At the r2SCAN+rVV10 level, a short-circuited CoSi₂(001)/Hf₀.₅Zr₀.₅O₂(001)/CoSi₂(001) capacitor with a ferroelectric Pca2_1 film and Co-terminated electrodes (8 cation planes thick, ordered alloy, fluorite-type CoSi2 strained to fit the film, abrupt single-domain model, polarization counted from cubic fluorite, polarized from bottom to top, with one O moved from the film's outermost layer into the electrode at the top interface, one per 53 Å², neutral cell, planes counted from the interface that the polarization points away from) (remark: not checked against measurements; the electrode is strained by up to 5.1%) shows a change in band position relative to the Fermi level in cation plane 7 on introducing the defect of -0.18 eV and a change in band position relative to the Fermi level in cation plane 8 on introducing the defect of -0.05 eV.
At the r2SCAN+rVV10 level, a shorted FeCAP made of (001)-oriented Pca21 Hf₀.₅Zr₀.₅O₂ and Mo(110) electrodes (8 cation planes thick, ordered alloy, bcc Mo strained to fit the film, abrupt single-domain model, polarization counted from cubic fluorite, polarized from bottom to top, with one O vacancy between cation planes 4 and 5 from the bottom, on a site that is fourfold in the bulk, one per 79 Å², neutral cell, planes counted from the interface that the polarization points away from) (remark: not checked against measurements) shows a change in band position relative to the Fermi level in cation plane 7 on introducing the defect of 0.00 eV and a change in band position relative to the Fermi level in cation plane 8 on introducing the defect of 0.00 eV.
At the r2SCAN+rVV10 level, (0001)-oriented wurtzite AlN between shorted (111)-oriented aluminum electrodes (8 cation planes thick, fcc Al strained to fit the film, abrupt single-domain model, polarized from bottom to top, with one N moved from the film's outermost layer into the electrode at the bottom interface, one per 58 Å², neutral cell, planes counted from the interface that the polarization points away from) (remark: not checked against measurements; an electrode reconstructed) shows a change in band position relative to the Fermi level in cation plane 7 on introducing the defect of -0.04 eV and a change in band position relative to the Fermi level in cation plane 8 on introducing the defect of 0.00 eV.